{"compound": "triclinic ordered Pt5Sn0.5Ge0.5", "space_group": "P-1", "method": "MACE-MPA-0 (machine-learned potential)", "enthalpy of formation [eV/atom]": -0.2}
{"compound": "tetragonal LuAg2", "space_group": "I4/mmm", "method": "DFT-HSE06", "enthalpy of formation [eV/atom]": -0.3}
{"compound": "hexagonal Li6PN", "space_group": "P-6m2", "system": "(1,1) superlattice", "method": "DFT-r2SCAN", "enthalpy of formation [eV/atom]": -0.5}
{"compound": "OsTlCl6", "space_group": "R-3m", "method": "r²SCAN+rVV10", "enthalpy of formation [eV/atom]": -0.9}
{"compound": "cubic TiIrAgCu", "space_group": "F-43m", "method": "optB86b-vdW", "enthalpy of formation [eV/atom]": -0.2}
{"compound": "CsRb2YI6", "space_group": "R3", "method": "PBEsol+SOC", "remark": "doubtful: it includes the strain energy of another functional's geometry", "enthalpy of formation [eV/atom]": -1.6}
{"compound": "BaN6", "space_group": "Fddd", "experiment": "BaN6 (P21/m): formation enthalpy = -22 kJ/mol", "method": "DFT-r2SCAN", "enthalpy of formation [eV/atom]": -0.2}
{"compound": "tetragonal KRbNa2Se2", "space_group": "P4mm", "method": "DFT (LDA)", "remark": "doubtful: it includes the strain energy of another functional's geometry", "enthalpy of formation [eV/atom]": -1.1}
{"compound": "triclinic CaHgIn2F10", "space_group": "P-1", "method": "DFT-PBEsol", "enthalpy of formation [eV/atom]": -2.5}
{"compound": "orthorhombic W2CuGa", "space_group": "Pmmm", "method": "DFT-HSE06", "enthalpy of formation [eV/atom]": 0.3}
{"compound": "monoclinic SrAl4S7", "space_group": "C2/c", "method": "r²SCAN+rVV10", "enthalpy of formation [eV/atom]": -1.5}
{"compound": "orthorhombic BaScAuTe3", "space_group": "Cmcm", "method": "DFT-r2SCAN", "enthalpy of formation [eV/atom]": -1.3}